Simulation summary

Task: estimate the r²SCAN+rVV10 result for Rb2CrSe2 in Immm, no. 71.
Answer: electron DOS mass 0.79 m_e, electron effective mass in the lightest direction 0.51 m_e, heaviest principal electron mass 1.15 m_e, energy separation to the next conduction band at the CBM 0.87 eV, hole density-of-states effective mass 8.88 m_e and smallest principal effective mass of holes 0.93 m_e

Q: What does r2SCAN meta-GGA give for HfMoP in P-62m, no. 189?
A: The ΔEf is -1.03 eV per atom.

Q: What does HSE06 hybrid DFT give for HgSb2O6 in P-31m, no. 162?
A: The ΔEf is -1.14 eV per atom.

Task: estimate the r²SCAN+rVV10 result for HBO2 in Pna2_1, no. 33.
Answer: calculated minimum direct band gap 7.64 eV